| crystal | space group | theory | computed band gap [eV] |
|---|---|---|---|
| LiIr2O6 | No. 150 | r2SCAN | 0.00 |